DFT results

Calculations on Te on Si's site next to Zn on Si's site in diamond cubic Si (Fd-3m) (charge +1, spin 1/2, about Cs symmetry, nucleus: Si with 3 Si at 2.32 to 2.36 Å and 1 Zn at 2.39 Å, with the most spin, mean of 2 alike) with HSE06 (remark: probably depends on the cell's size; the isotropic part lacks core polarization) yield a ²⁹Si principal hyperfine coupling constant (smallest in magnitude) of -22.6 MHz, an intermediate-magnitude principal value of the ²⁹Si hyperfine tensor of -23.7 MHz and a ²⁹Si principal hyperfine coupling constant of largest magnitude of -84.3 MHz. With HSE06, we obtain for Ag on Si's site in zinc-blende SiGe (F-43m) (an ordered alloy, charge 0, spin 1/2, about Cs symmetry, nucleus: Si with 4 Ge at 2.36 to 2.40 Å, 4.78 Å from the atom with the most spin) (remark: not the lowest state that a search found; not HSE06's ground state; may be spin-contaminated; sensitive to the k-mesh; rough, as it's sensitive to the k-mesh; the isotropic part lacks core polarization) a ²⁹Si principal hyperfine coupling constant (smallest in magnitude) of 12.1 MHz, an intermediate-magnitude principal value of the ²⁹Si hyperfine tensor of 12.5 MHz and a ²⁹Si principal hyperfine coupling constant of largest magnitude of 21.5 MHz.